When the (110) surface of Ca2PtAu (P4/mmm) (7.4 Å thick) is calculated with HSE03 (remark: doubtful: it includes the strain energy of another functional's geometry), the surface energy is 0.69 J/m2.

We ran r2SCAN meta-GGA on the (10-11) surface of Sr4In2Ga (R-3m) (14.3 Å thick) and found that its surface energy is 0.66 J/m2.

We ran HSE06 hybrid DFT on the (11-20) surface of AgCu6 (R-3) (6.8 Å film) (remark: doubtful: it includes the strain energy of another functional's geometry) and found that its surface energy is 1.38 J/m2.

We ran DFT (PBEsol) on the (010) surface of Ag2Cr2SnS6 (C2/m) (10.7 Å thick) and found that its surface energy is 0.59 J/m2.

We ran DFT (PBEsol) on the (010) surface of RbBa2TaO5 (Immm) (12.9 Å thick) and found that its surface energy is 0.76 J/m2.

We ran HSE06 hybrid DFT on the (11-20) surface of CsYbS2 (R-3m) (7.9 Å film) and found that its surface energy is 0.48 J/m2.

When the (110) surface of TiNbMo2 (Fm-3m) (6.7 Å film) is calculated with r2SCAN meta-GGA, the surface energy is 2.52 J/m2.

We ran r2SCAN meta-GGA on the (11-20) surface of Ti2PBi (P63/mmc) (9.1 Å thick) and found that its surface energy is 1.45 J/m2.